DFT results

compound	case	method	remark	Ga 2p core-level binding energy shift relative to the Ga average in the defect-free film [eV]
amorphous InGaZnO4 with a low mass density of 5.24 g cm⁻³	Ga atom (neighbours O at 1.83, 1.88 and 1.91 Å; H at 1.58 Å; nearest metal Zn at 2.70 Å; 1.55 Å from the defect) at an O vacancy holding one H (charge +1; as H on metal; the missing O was bonded to 1 In, 1 Ga and 1 Zn; nearest metals Ga at 1.5 Å, Zn at 2.4 Å, In at 3.3 Å, Zn at 3.4 Å and Zn at 3.4 Å)	r2SCAN ΔSCF	not checked against measurements; a learned potential made the glass; without the cell's charged background, about 0.2 eV higher per unit of positive charge	0.18